First-principles data

When BaGdScO4 (No. 129) is calculated with DFT-r2SCAN, the highest magnetic moment on any atom is 6.87 μB, the saturation magnetization is 0.00 T and the energy change from FM to the most stable non-FM ordering is -4 meV per magnetic atom. When Ba2BiCuSe4 (Amm2) is calculated with r2SCAN+rVV10, the formation energy per atom is -1.35 eV per atom. When U4O4Te3 (No. 139) is calculated with DFT-r2SCAN, the formation energy per atom is -2.56 eV per atom. When potassium tetrachloroborate (No. 36) is calculated with DFT-PBE, the average volume per atom is 31.1 Å³/atom. When Pt2BeAl (No. 4) is calculated with DFT-r2SCAN, the bulk elastic modulus is 202 GPa. When Lu4In2O9 (No. 25) is calculated with DFT-HSE06, the calculated smallest direct gap is 2.65 eV and the theoretical density is 8.54 g cm⁻³. When Co3V3S8 (R-3m) is calculated with DFT-r2SCAN, the theoretical density is 4.13 g cm⁻³, the energy relative to the most stable decomposition products is 45 meV/atom and the cohesion energy is 4.58 eV per atom. We ran PBEsol+DMFT at 600 K, paramagnetic on Cd2FeO4 (No. 55) (double counting: following, kelvin: 600) and found that its calculated energy gap of the paramagnetic state from dynamical mean-field theory is 0.0 eV, its maximum single-axis long-lived local moment of the paramagnetic phase from DMFT is 3.9 μB and its maximum instantaneous local moment along a single axis (DMFT) is 4.04 μB. When NdFeN2 (No. 152) is calculated with r2SCAN linear response, mean field, the mean-field Néel temperature T_N from linear-response theory is 2445 K. When Ba2AuBi (Fm-3m) (start: r²SCAN) is calculated with G0W0@r2SCAN, the minimum over k of E_c(k) − E_v(k) in r2SCAN-based G0W0 is 1.34 eV and the E_g,dir − E_g (G0W0 on r2SCAN) is 0.38 eV. When NaAgS (No. 12) is calculated with r2SCAN+rVV10, the net magnetization is 0.00 μB per atom. We ran DFT-r2SCAN on SrSi(PO4)2 (No. 12) and found that its net magnetization is 0.00 μB per atom. We ran DFT-r2SCAN on ThCr2Si2-type BaNi2As2 and found that its average volume per atom is 20.1 Å³/atom. When CrB-type YGe (Cmcm) is calculated with DFT-r2SCAN, the net magnetization is 0.00 μB per atom. When Rb2Fe3U2O10 (No. 1) is calculated with r2SCAN+U, the formation energy per atom is -2.43 eV per atom. We ran DFT-r2SCAN on Ni2AlSi (No. 4) and found that its net magnetization is 0.00 μB per atom. When baddeleyite-type lutetium oxyfluoride is calculated with DFT-HSE06, the calculated band gap E_g is 6.48 eV. We ran r2SCAN+rVV10 on Li5SrYbBi3 (No. 107) and found that its average volume per atom is 23.7 Å³/atom. We ran r2SCAN+rVV10 on Pb2MnTe2I2 (No. 166) and found that its calculated band gap E_g is 1.16 eV. When β-gallium selenide (No. 194) is calculated with r2SCAN+rVV10, the theoretical density is 5.02 g cm⁻³, the energy relative to the most stable decomposition products is -90 meV/atom and the cohesion energy is 3.54 eV per atom. In the lab, it shows a density of 5.03 g/cm³ (hexagonal). We ran DFT-r2SCAN on mercurous bromide (No. 139) and found that its ion-clamped dielectric constant is 5.82. When HoCrTeO6 (No. 163) is calculated with r2SCAN+U (remark: 4f moments left out), the highest magnetic moment on any atom is 2.42 μB, the saturation magnetization is 0.00 T and the energy change from FM to the most stable non-FM ordering is -6 meV per magnetic atom. When SrHgSiS4 (No. 82) is calculated with r2SCAN+rVV10, the formation energy per atom is -1.15 eV per atom. When Y2Te2Se (R-3m) is calculated with DFT-HSE06, the calculated band gap E_g is 1.40 eV.